LDA run on tetragonal intermetallic Ag2CuSn in P4/mmm finished: calculated energy gap = 0.00 eV
r2SCAN+rVV10 run on tetragonal barium iron rhodium phosphide (BaFeRhP2) in I-4m2, +1% uniaxial strain along [001], other dimensions held finished: calculated energy gap = 0.00 eV
GW (G0W0@r2SCAN) run on tetragonal KH4WNS4 in I-4 finished: calculated energy gap = 3.91 eV
PBEsol+D3(BJ) run on monoclinic Cs2RbKCl2F2 in P2/m finished: calculated energy gap = 4.92 eV